Crystal  Method  Shortest Al-Ni distance (adsorbate Al, surface Ni) [Å]  Shortest Al(adsorbate)–Al(surface) bond length [Å]  Shortest C-Al distance (adsorbate C, surface Al) [Å]  Longest Al-C bond length in the adsorbate [Å]
Al(CH3)3 adsorbed on Al/Ni-terminated NiAl(110)  rev-vdW-DF2  2.67  2.71  2.20  2.20